First-principles data

Zr3AgZn2 [P4/mmm, No. 123] was studied in r²SCAN, where its mean Bader basin volume (Zr) equals 16.9 Å³, its mean Bader basin volume (Ag) equals 23.1 Å³ and its mean Bader basin volume (Zn) equals 19.8 Å³. Within r²SCAN+rVV10, Ca6As2PN [P21/c, No. 14] is found to have a mean Bader basin volume (Ca) of 15.1 Å³, a mean Bader basin volume (As) of 47.5 Å³, a mean Bader basin volume (P) of 38.1 Å³ and a mean Bader basin volume (N) of 22.7 Å³. ScAg4Zn5 [P4/mmm, No. 123] was studied in r²SCAN, where its mean Bader basin volume (Sc) equals 12.4 Å³, its mean Bader basin volume (Ag) equals 18.0 Å³ and its mean Bader basin volume (Zn) equals 15.2 Å³. Within r²SCAN+rVV10, BaB2Br8 [C2/c, No. 15] is found to have a mean Bader basin volume (Ba) of 27.9 Å³, a mean Bader basin volume (B) of 4.5 Å³ and a mean Bader basin volume (Br) of 37.0 Å³. Within r²SCAN, AgGa8 [I4/mmm, No. 139] is found to have a mean Bader basin volume (Ag) of 18.6 Å³ and a mean Bader basin volume (Ga) of 17.5 Å³. Ti2Ta4W [P-1, No. 2] was studied in r²SCAN, where its mean Bader basin volume (Ti) equals 11.8 Å³, its mean Bader basin volume (Ta) equals 19.4 Å³ and its mean Bader basin volume (W) equals 20.8 Å³. Ba2FeN2 [C2/m, No. 12] was studied in r²SCAN, where its mean Bader basin volume (Ba) equals 27.3 Å³, its mean Bader basin volume (Fe) equals 16.5 Å³ and its mean Bader basin volume (N) equals 17.4 Å³. Within r²SCAN, ZrPt2Zn3 [P6/mmm] is found to have a mean Bader basin volume (Zr) of 16.0 Å³, a mean Bader basin volume (Pt) of 20.4 Å³ and a mean Bader basin volume (Zn) of 13.1 Å³. W18O49 [P2/m] was studied in r²SCAN+U, where its mean Bader basin volume (W) equals 9.3 Å³ and its mean Bader basin volume (O) equals 14.0 Å³. Within r²SCAN, sillenite Bi12TiO20 is found to have a mean Bader basin volume (Bi) of 19.9 Å³, a mean Bader basin volume (Ti) of 8.1 Å³ and a mean Bader basin volume (O) of 14.3 Å³. tantalum oxydichloride (TaOCl2) [C2/m, No. 12] was studied in r²SCAN+rVV10, where its mean Bader basin volume (Ta) equals 11.3 Å³, its mean Bader basin volume (O) equals 14.3 Å³ and its mean Bader basin volume (Cl) equals 26.9 Å³. SrZn4Ga2 [Cmmm] was studied in r²SCAN, where its mean Bader basin volume (Sr) equals 18.7 Å³, its mean Bader basin volume (Zn) equals 16.9 Å³ and its mean Bader basin volume (Ga) equals 21.2 Å³. C10H12O4 [P21/c, No. 14] was studied in r²SCAN+rVV10, where its mean Bader basin volume (C) equals 7.5 Å³, its mean Bader basin volume (H) equals 6.2 Å³ and its mean Bader basin volume (O) equals 16.5 Å³. Co3Ni2Ga3 [Pm] was studied in r²SCAN, where its mean Bader basin volume (Co) equals 11.5 Å³, its mean Bader basin volume (Ni) equals 12.0 Å³ and its mean Bader basin volume (Ga) equals 11.8 Å³. Within r²SCAN+U, MgV5O10 [P1] is found to have a mean Bader basin volume (Mg) of 4.8 Å³, a mean Bader basin volume (V) of 7.5 Å³ and a mean Bader basin volume (O) of 13.3 Å³. Within r²SCAN, Zr2N2Se [P-3m1] is found to have a mean Bader basin volume (Zr) of 11.6 Å³, a mean Bader basin volume (N) of 13.6 Å³ and a mean Bader basin volume (Se) of 26.4 Å³. Within r²SCAN, Sr2ScHO3 [P4/nmm, No. 129] is found to have a mean Bader basin volume (Sr) of 18.2 Å³, a mean Bader basin volume (Sc) of 8.4 Å³, a mean Bader basin volume (O) of 15.3 Å³ and a mean Bader basin volume (H) of 16.1 Å³. YNi4Cu8 [I4/mmm, No. 139] was studied in r²SCAN, where its mean Bader basin volume (Y) equals 14.1 Å³, its mean Bader basin volume (Ni) equals 12.0 Å³ and its mean Bader basin volume (Cu) equals 12.5 Å³. Within r²SCAN, SrScAsO [Pmc21, No. 26] is found to have a mean Bader basin volume (Sr) of 20.5 Å³, a mean Bader basin volume (Sc) of 11.6 Å³, a mean Bader basin volume (As) of 48.3 Å³ and a mean Bader basin volume (O) of 18.6 Å³. Within r²SCAN, YScAgZn [F-43m, No. 216] is found to have a mean Bader basin volume (Y) of 16.4 Å³, a mean Bader basin volume (Sc) of 13.2 Å³, a mean Bader basin volume (Ag) of 29.5 Å³ and a mean Bader basin volume (Zn) of 26.4 Å³. Ni21Al2B6 [Fm-3m] was studied in r²SCAN, where its mean Bader basin volume (Ni) equals 10.6 Å³, its mean Bader basin volume (Al) equals 6.2 Å³ and its mean Bader basin volume (B) equals 7.0 Å³. Within r²SCAN+U+rVV10, K2LiCu2Cl6 [C2/m, No. 12] is found to have a mean Bader basin volume (K) of 21.7 Å³, a mean Bader basin volume (Li) of 3.7 Å³, a mean Bader basin volume (Cu) of 15.0 Å³ and a mean Bader basin volume (Cl) of 31.3 Å³. SrCaPb [Pnma] was studied in r²SCAN, where its mean Bader basin volume (Sr) equals 24.3 Å³, its mean Bader basin volume (Ca) equals 17.4 Å³ and its mean Bader basin volume (Pb) equals 65.5 Å³. Sr3RhSb3 [C2/m, No. 12] was studied in r²SCAN+rVV10, where its mean Bader basin volume (Sr) equals 20.8 Å³, its mean Bader basin volume (Rh) equals 25.7 Å³ and its mean Bader basin volume (Sb) equals 41.2 Å³.